Calculated properties

compound & method & electron Frohlich coupling & electron polaron binding [meV] & electron polaron mass [m_e] & hole Frohlich coupling & mean longitudinal polar phonon [meV] \\
\hline
α-Ba$_{2}$P$_{2}$O$_{7}$ & r2SCAN & 3.51 & 165 & 1.2 & 10.4 & 45 \\